Simulation summary

formula	space group	system	method	remark	result
gas-phase dissociative electron attachment e⁻ + IrCp(CO)(NMe3) → IrCp(CO)⁻ + NMe3	-	-	ωB97M-V//ωB97X-D3(BJ)	not checked against measurements	thermochemical threshold energy at 0 K 0.21 eV
gas-phase reaction SiH2Br2 + H2O → SiHBr2(OH) + H2	-	-	transition-state theory on r2SCAN-D4//PBE0-D3(BJ)	not checked against measurements; the barrier from the reactants' complex may be much higher	log10 of the rate per molecule in s⁻¹ under 100 Pa of the co-reactant (200 °C) -10.6; log10 of the rate per molecule in s⁻¹ under 100 Pa of the co-reactant (300 °C) -8.2; log10 of the rate per molecule in s⁻¹ under 100 Pa of the co-reactant (400 °C) -6.6
h-BN	P63/mmc	Ru on B's site	r2SCAN+rVV10 with HSE06 band edges	less sure for a partly filled d or f shell; a charge may not be stable; an unsure finite-size correction; the host's gap may be too narrow	transition level above valence band (+2/+1) 0.12 eV; transition level below conduction band (+2/+1) 5.39 eV; transition level above valence band (-2/-3) 5.44 eV; transition level below conduction band (-2/-3) 0.07 eV
NiAl	Pm-3m	Na on the Ni site, element-rich limits at μi = μi(pure element) or where a vacancy formation energy reaches zero, other compounds neglected	PBEsol on r2SCAN geometries	not checked against measurements	solution energy (Ni-rich, Na from bulk Na) 3.37 eV; solution energy (Al-rich, Na from bulk Na) 2.25 eV
anatase TiO2	I41/amd	Co on the Ti site, energetically preferred configuration in each charge state	r²SCAN	not checked against measurements	relaxation volume (charge -2, Fermi level at the valence band top) 2.5 Å³; relaxation volume (charge -2, Fermi level at the conduction band bottom) 3.6 Å³
S substituting for Co at the Σ9 (221)[1-10] symmetric tilt grain boundary in fluorite CoSi2	-	areal solute density 1/1.27 nm⁻²	r²SCAN	not checked against measurements	Rice-Wang change in the work of separation per solute atom (negative if embrittling) (solute at its most stable site on either fracture surface) -2.58 eV; change in the work of separation per area (solute at its most stable site on either fracture surface) -0.33 J/m²; free-surface segregation energy from a substitutional site in bulk CoSi2 (negative if bound) (solute at its most stable site on either fracture surface) -2.56 eV
amorphous In-Zn mixed oxide with a molar In-to-Zn ratio of 1:3	-	H atom (neighbours Zn at 1.71 Å (which has 4 O), Zn at 2.13 Å (4 O); nearest O at 2.48 and 2.51 Å) with the most spin in its sphere at interstitial H (charge 0; as H on metal; nearest metals Zn at 1.7 Å, Zn at 2.1 Å, Zn at 2.5 Å, Zn at 2.8 Å and Zn at 3.1 Å)	LAK on r2SCAN geometries	a learned potential made the glass; the structure isn't a minimum in HSE06; this form is never the stable one in HSE06	net s spin on the atom (in its PAW sphere) 0.199 electrons
anatase TiO2 with 4 Al for Ti and 2 O vacancies in 12 formula units	-	one quasi-random cell, stress-free, space group P1, the ideal anatase cell's axes a ≤ b	PBEsol on r2SCAN+rVV10 geometries	not checked against measurements	mean Born effective charge of Ti along a 5.02 e; mean Born effective charge of Ti along b 4.60 e; mean Born effective charge of Ti along c 4.78 e; mean Born effective charge of Al along a 3.53 e; mean Born effective charge of Al along b 2.73 e; mean Born effective charge of Al along c 3.58 e
gas-phase dissociative ionization e⁻ + Ti(OtBu)3 → Ti(OtBu)2 + OtBu⁺ (rearranged) + 2 e⁻	-	-	B2GP-PLYP-D3(BJ)//ωB97X-D3(BJ)	not checked against measurements	thermochemical threshold energy at 0 K 10.65 eV
initially clean Mo(110) after adsorption of 4.8 Cl atoms per nm²	-	cell area 0.84 nm²	RPBE//r2SCAN+rVV10	r2SCAN+rVV10 missed its lab check on level shifts	work function 4.33 eV; change in work function from the unmodified surface -0.05 eV
hydroxylated α-cristobalite SiO2(101) with 4.9 OH/nm² as single silanols	-	ordered monolayer of the silanetriol C11H27NO3Si (O-H* + R-Si(OH)3 → O-Si(OH)2R* + H2O, R = 11-aminoundecyl), packing density 2.45 molecules/nm², 1 per supercell	optB88-vdW on rev-vdW-DF2 geometries	this kind of calculation missed its lab check; such changes were mostly too negative; the silanes aren't cross-linked	change in work function on coating (the step in the vacuum level, with no band bending) 0.61 eV
antimony-doped germanium (Fd-3m) with a substitutional dopant concentration of 8.1×10²⁰ cm⁻³ (1.85 at.%)	-	periodic arrangement of neutral dopant atoms, undoped bulk r2SCAN cell dimensions, without spin-orbit coupling, E_CBM evaluated at L	HSE06 on r2SCAN geometries	not checked against measurements	Fermi level above the conduction band edge (undoped host with as many electrons in rigid bands) 0.428 eV; density of states at the Fermi level (undoped host with as many electrons in rigid bands) 5e+21 per eV per cm³